DFT results

optB88-vdW//r²SCAN+rVV10 gives the reaction HfCl4 → HfCl3* + Cl* at a full inhibitor layer of trimethylamine (bound by NMe3 → C3H8N* + ½ H2; 3.4 per nm²) on clean (110) surface of tungsten (cell footprint 1.48 nm²) (remark: not checked against measurements; the inhibitors move aside, over an unknown barrier; the top may be a constrained point on the way into the layer) a transition-state energy (relative to the separated reactants) of -0.33 eV and a shift of the transition-state energy by the inhibitor (inhibited less uninhibited surface, each at its best site) of 2.11 eV. HSE06+rVV10 on r²SCAN+rVV10 geometries gives single Ir atom on freestanding 1H-WS2 monolayer with two adjacent S vacancies in the top S layer (remark: not checked against measurements; the highest hop lies on one face, not in the crossing) a barrier to pass through the sheet from where it lands (from above) of 4.14 eV and a barrier to pass through the sheet from where it lands (from below) of 1.42 eV. PBEsol (partly with r²SCAN force constants) + T-matrix and Boltzmann transport predicts that In-site vanadium in cubic In2O3 (In(C2) site, q = +2, without phonon-carrier scattering) (remark: the same calculation in r2SCAN missed its lab check on dopants that give free carriers; the defect's scattering is probably a little low) has a lattice thermal conductivity at 300 K (1e17 defects/cm³) of 12.8 W/(m K), a lattice thermal conductivity at 300 K (1e18 defects/cm³) of 12.8 W/(m K), a lattice thermal conductivity at 300 K (1e19 defects/cm³) of 12.5 W/(m K), a lattice thermal conductivity at 300 K (1e20 defects/cm³) of 10.7 W/(m K) and a lattice thermal conductivity at 300 K (1e21 defects/cm³) of 6.46 W/(m K). LAK on r²SCAN geometries predicts that a Zn atom (neighbours O at 1.86, 1.90 and 2.11 Å; nearest metal Ga at 2.75 Å; 2.11 Å from the defect) at an O vacancy (charge +1; the missing O was bonded to 2 Ga and 1 Zn; nearest metals Ga at 1.8 Å, Ga at 1.8 Å, Zn at 2.1 Å, Zn at 2.9 Å and Zn at 3.6 Å) in a-InGaZnO4 (low density, 5.24 g/cc) (remark: not checked against measurements; a learned potential made the glass; the structure isn't a minimum in HSE06; the isotropic part lacks core polarization; this form is never the stable one in HSE06) has an isotropic ⁶⁷Zn hyperfine coupling of 8.7 MHz, a principal ⁶⁷Zn hyperfine value (smallest in size) of -1.4 MHz, a principal ⁶⁷Zn hyperfine value (middle in size) of 3.5 MHz and a principal ⁶⁷Zn hyperfine value (largest in size) of 23.9 MHz. r²SCAN+rVV10 predicts that the reaction Ge-H* + SiMe3(NMe2) → Ge-NMe2* + SiHMe3 (ligand's swap with surface hydrogen) on H-terminated Ge(100)-(2×1) with one H per dimer atom (cell cross-section 1.28 nm² parallel to the surface) has a length of the new Ge-N bond in the product of 1.86 Å. RPBE//rev-vdW-DF2 predicts that CH3NH_ads → CH2NH_ads + H_ads on silicon-terminated tetragonal WSi2(112) has an activation barrier from the adsorbed reactant of 1.39 eV. rev-vdW-DF2 gives the N(CH3)3 adsorbate on the Al/Co-terminated CoAl(110) facet a zero-point energy change on adsorption of 0.06 eV, a net Bader charge on the adsorbate of -0.09 e, a work function change on adsorption (one adsorbate per 0.91 nm²) of -1.20 eV and a highest harmonic wavenumber of the adsorbate of 3017 cm-1. r²SCAN ΔSCF on r²SCAN+rVV10 geometries predicts that a Si atom (bonded to 2 N and 2 C) of intact adsorbed SiMe2(NMe2)2 on fluorinated (-111) facet of m-HfO2 (θ_F = 18.3 nm⁻²) (adsorbate coverage of 0.76 per nm²) (remark: not checked against measurements; the surface is metastable, as it has a lower form; a bond of the surface opens) has a core-level Si 2p3/2 binding-energy shift (relative to Si bonded to 2 N and 2 C in gaseous SiMe2(NMe2)2) of 2.99 eV, an initial-state part of the Si 2p3/2 shift (relative to Si bonded to 2 N and 2 C in gaseous SiMe2(NMe2)2) of 3.87 eV and a final-state (screening) part of the Si 2p3/2 shift (relative to Si bonded to 2 N and 2 C in gaseous SiMe2(NMe2)2) of -0.88 eV. r²SCAN+rVV10 gives an inhibitor layer of CF3COOH (bound by CF3COOH → C2O2F3* + ½ H2) on bare Ru(0001) (1.57 nm² cell) (remark: this method missed its lab check on layers' densities and losses) a reaction energy per added molecule (from 0 to 0.6 per nm²) of -1.59 eV, a reaction energy per added molecule (from 0.6 to 1.3 per nm²) of -1.76 eV, a reaction energy per added molecule (from 1.3 to 1.9 per nm²) of -1.93 eV, a reaction energy per added molecule (from 1.9 to 2.5 per nm²) of -1.82 eV, a reaction energy per added molecule (from 2.5 to 3.8 per nm²) of -1.87 eV and a reaction energy per added molecule (from 3.8 to 4.4 per nm²) of -1.89 eV. PBE0-D3(BJ) on r²SCAN+rVV10 geometries gives the reaction Zr-O + H2 → Zr-H + H-O of one molecule with one Zr-O bond in ZrO2 glass (for cleavage of one 2.01 Å bond selected for a low transition-state energy, where the attacked Zr has 7 O neighbors and the departing O has 2 Zr neighbors, with an Zr–O–Zr angle of 150°) (remark: a learned potential made the glass) a computed gap of the cell at Γ (before the molecule comes) of 6.01 eV and a computed gap of the cell at Γ (with the molecule beside it, before it reacts) of 5.99 eV. rev-vdW-DF2 gives the band of the umbrella of CH3 bonded to N (4 modes per cell) at the reacting site after the step O-H* + SiMe2(NMe2)2 → O-SiMe(NMe2)2* + CH4 on amorphous SiO2 with 4.1 OH per nm² (1.5 nm² cell) (remark: such values missed their lab check in r2SCAN+rVV10; one small patch, and a learned potential made the glass; the product may have lower forms) a harmonic wavenumber (intensity-weighted mean) of 1402 cm-1. RPBE predicts that Cu self-diffusion along the coincidence interface of Cu(111) with N-terminated wurtzite AlN(000-1) (13:9 coincidence cell, rotation angle 13.9°, AlN strained by -2.2% and -2.2%) (remark: the same calculation in r2SCAN missed its lab check; an idealized interface) has a migration barrier of the Cu vacancy (along [-101]) of 1.29 eV, a migration barrier of the Cu vacancy (along [1-21]) of 1.29 eV, a migration barrier of the Cu self-interstitial (along [-101]) of 0.38 eV and a migration barrier of the Cu self-interstitial (along [1-21]) of 0.38 eV. r2SCAN predicts that the intrinsic stacking fault on (111) in a random fcc Cu0.917In0.083 alloy (without segregation) (remark: rough) has an expansion normal to the fault of 0.01 Å. PBE0-D3(BJ)//ωB97X-D3(BJ) gives the gas-phase DEA reaction SnH3(OH) + e⁻ → SnH2(OH)⁻ + H (remark: not checked against measurements) a thermochemical threshold energy at 0 K of 1.02 eV. r²SCAN+rVV10 predicts that pseudomorphic Os on clean cubic TaN(100) (3 atomic layers thick) (remark: includes a change of the substrate itself; a form with a torn or sheared substrate is lower; a soft, vacancy-free slab, unlike the real crystal; the slab's layers can slide, which moves energies by 0.2 eV) has a work function of 4.86 eV, a shortest distance from the first layer to substrate N of 2.10 Å, a Bader charge per atom of the first layer of -0.34 e, a magnitude of the top layer's Hirshfeld spin moment per atom of 1.00 μB and a top layer's d-band centre relative to the Fermi level of -1.71 eV. B2GP-PLYP-D3(BJ)//ωB97X-D3(BJ) predicts that the gas-phase dissociative ionization e⁻ + Hf(MeCp)(NMe2) → Hf(MeCp) + NMe2⁺ + 2 e⁻ (remark: not checked against measurements; a ground state's spin is unsure; spin-contaminated; the ion is taken intact, though it has a lower isomer) has a thermochemical threshold energy at 0 K of 12.78 eV. r2SCAN gives Te-doped tetragonal Hf0.5Zr0.5O2 (P42/nmc) with 3.12% of the cation sites substituted (zero pressure, one Zr16Hf15TeO64 SQS) (remark: the same calculation in r2SCAN+rVV10 missed its lab check; functionals disagree widely) a mean static permittivity (at fixed strain) of 86.6, a lowest principal static permittivity (at fixed strain) of 18.3, a middle principal static permittivity (at fixed strain) of 106.7 and a highest principal static permittivity (at fixed strain) of 134.7. ωB97X-D3(BJ) predicts that gaseous SiF3(SMe)⁻ (doublet, in loosely held pieces, anion of: trifluoro(methanethiolato)silane) has a Hirshfeld charge on the Si atom of 0.37 e, a Hirshfeld charge on each F atom of -0.24 e, a Hirshfeld spin population on the Si atom of 0.00 and a Hirshfeld spin population on each F atom of 0.00. ωB97M-V//ωB97X-D3(BJ) gives the gas-phase DEA reaction V(O)H + e⁻ → VH + O⁻ (remark: not checked against measurements; unsure, as CCSD(T) disagrees) a thermochemical threshold energy at 0 K of 4.70 eV. PBEsol gives vacancy-compensated Sc-doped Pca2₁ Hf0.5Zr0.5O2, Sc on 6.25% of cation sites and vacancies on 1.56% of O sites ((001) film, +3% biaxial strain, Hf15Zr15Sc2O63 SQS cell, single domain, axis 1 = long axis, axis 3 ∥ P (fluorite reference)) (remark: not checked against measurements) a piezoelectric constant e33 of -2.27 C/m², a piezoelectric constant e31 of -3.55 C/m², a piezoelectric constant e32 of -2.13 C/m², a piezoelectric constant e15 of -0.72 C/m² and a piezoelectric constant e24 of 0.36 C/m². HSE06 on r²SCAN geometries predicts that an O atom (bonded to 1 In and 2 Ga; 3.49 Å from the defect) at an O vacancy holding one H (charge +1; as H on metal; the missing O was bonded to 1 In and 2 Ga; nearest metals Ga at 1.8 Å, In at 2.0 Å, Ga at 2.7 Å, Zn at 3.2 Å and In at 3.3 Å) in amorphous indium gallium zinc oxide with an atomic ratio of In:Ga:Zn = 2:1:1 (remark: such values missed their lab check; a learned potential made the glass) has a quadrupole coupling C_Q of ¹⁷O of 4.82 MHz. r²SCAN-D4//ωB97X-D3(BJ) predicts that the gas-phase dissociative electron attachment e⁻ + tBuCOOH → (CH3)2CC(O)OH + CH3⁻ (parent molecule: pivalic acid) (remark: not checked against measurements) has a thermochemical threshold energy at 0 K of 2.99 eV. optB88-vdW//rev-vdW-DF2 gives SiIN(C(CH3)(NCH3))(CH3) adsorbed on Co/Si-terminated CoSi(100) (remark: the same calculation in rev-vdW-DF2 missed its lab check; an adsorbate has partly split; close to its periodic image, so may depend on the cell's size) a formation energy (against CH4(g), NH3(g), SiH4(g), HI(g) and H2(g)) of 0.86 eV. r²SCAN with semicore states gives an In atom (bonded to 5 O at 2.08 to 2.19 Å) in amorphous indium gallium zinc oxide with an atomic ratio of In:Ga:Zn = 4:1:1 (melt-quench model no. 4, without defects) (remark: such values missed their lab check, which had only other elements; a learned potential made the glass) a quadrupole coupling C_Q of ¹¹⁵In of 136 MHz. PBE0-D3(BJ)/SMD//B3LYP-D4 with no outer waters and a literature proton hydration energy gives [Ru(NO3)(H2O)5]²⁺(aq) ⇌ [Ru(NO3)(OH)(H2O)4]⁺(aq) + H⁺(aq) (ligand, in any protonation state: nitrate) (remark: the same calculation in ωB97M-V/SMD missed its lab check; the method's mean absolute error on like measurements is 4.1 log units; a structure keeps a stray imaginary mode) a pKa at 25 °C of -2.4. r2SCAN predicts that an O atom (bonded to 2 In, 1 Ga and 1 Zn; to 3 In and 1 Ga without the defect; 3.30 Å from the defect) at an O vacancy holding one H (charge -1; as H on metal; the missing O was bonded to 1 In, 1 Ga and 2 Zn; nearest metals Ga at 1.5 Å, In at 1.9 Å, Zn at 2.2 Å, In at 3.0 Å and In at 3.6 Å) in amorphous indium gallium zinc oxide with an atomic ratio of In:Ga:Zn = 2:1:2 (remark: such values missed their lab check; a learned potential made the glass; metals trap two of the electrons, and in HSE06 such forms are almost never as stable as charge +1) has a quadrupole coupling C_Q of ¹⁷O of 3.80 MHz and a field-gradient asymmetry η of 0.44. rev-vdW-DF2 predicts that the reaction CH3CCH2* → CH3CCH* + H* on Si-terminated C54-TiSi2(111) has a C-H distance in the transition state (breaking bond) of 1.50 Å, a magnitude of the transition state's imaginary frequency (rigid slab) of 725 cm-1, a net Bader charge on the adsorbate in the transition state of -1.80 e and a zero-point correction to the forward barrier of -0.14 eV. PBEsol predicts that the band of the N-H stretch of hydrogen-bonded NH bonded to two Si (mixed with the antisymmetric C-H stretch of CH2 bonded to C and Si; the lower in wavenumber of 2 such; 2 modes per cell) at the reacting site after the step N-H* + Si(nPr)Cl3 → N-Si(nPr)Cl2* + HCl on β-Si3N4(0001) with 6.0 NH2/nm² and 6.0 NH/nm² (cell covering 1.5 square nanometres) (remark: not checked against measurements; the product may have lower forms; rough, from few k-points) has an infrared intensity (per cell, summed over both in-plane directions) of 1800 km/mol. transition-state theory on ωB97M-V//PBE0-D3(BJ) predicts that the gas-phase reaction Ir(allyl)(chd) + NH3 → Ir(NH2)(chd) + propene (chd: 1,3-cyclohexadiene) (remark: not checked against measurements; the barrier from the reactants' complex may be much higher) has a log10 of the rate per molecule in s⁻¹ under 100 Pa of the co-reactant (200 °C) of -6.1, a log10 of the rate per molecule in s⁻¹ under 100 Pa of the co-reactant (300 °C) of -4.6 and a log10 of the rate per molecule in s⁻¹ under 100 Pa of the co-reactant (400 °C) of -3.6. rev-vdW-DF2 predicts that MoO2Cl2 adsorbate on the clean (111) surface of nickel (coverage 1.20 per nm², reacted: split into MoO2Cl (on Ni) and Cl (on Ni), 1 Mo-Cl bond opened) (remark: the same calculation in r2SCAN+rVV10 missed its lab check; other products may be lower) has a reactive adsorption energy from the gas (negative if exothermic) of -2.51 eV. rev-vdW-DF2 predicts that the reaction Si2H6* → 2 SiH3* on Si-terminated CoSi2(111) precovered with 16.1 Si per nm² (1.12 nm² cell) (remark: this method missed its lab check on clean surfaces' barriers) has an activation barrier from the adsorbed reactant of 1.03 eV, a reverse activation barrier from the separately adsorbed products of 2.21 eV, an energy of the transition state relative to the gas-phase reactant of 0.68 eV and an energy of the transition state less that on the clean surface, both relative to the gas of 0.28 eV. PBEsol (partly with r²SCAN force constants) + T-matrix and Boltzmann transport gives O-site S (S_{O}) in tetragonal GeO2 (charge state 0, 1×10²⁰ defects per cm³) (remark: the same calculation in r2SCAN missed its lab check) a mean phonon-defect scattering rate from the force-constant change alone (1.5 THz) of 0.43 ns⁻¹, a mean phonon-defect scattering rate from the force-constant change alone (2 THz) of 1.4 ns⁻¹, a mean phonon-defect scattering rate from the force-constant change alone (3 THz) of 9.8 ns⁻¹, a mean phonon-defect scattering rate from the force-constant change alone (4 THz) of 60 ns⁻¹, a mean phonon-defect scattering rate from the force-constant change alone (6 THz) of 82 ns⁻¹ and a mean phonon-defect scattering rate from the force-constant change alone (8 THz) of 76 ns⁻¹.